Computed values

r²SCAN+rVV10 with HSE06 band edges predicts that P4$_2$/mnm MoO$_2$(100) on an I$\bar{4}$2d CuInS$_2$(103) substrate (remark: this method failed a lab check: a barrier's change between two metals on one substrate) has an n-type Schottky barrier of 0.560 eV and a p-type Schottky barrier of 0.628 eV.
r²SCAN+rVV10 with HSE06 band edges gives Pnma TiSi(110) on a Pnma YAlO$_3$(100) substrate (remark: this method failed a lab check: a barrier's change between two metals on one substrate) an n-type Schottky barrier of 3.10 eV and a p-type Schottky barrier of 4.25 eV.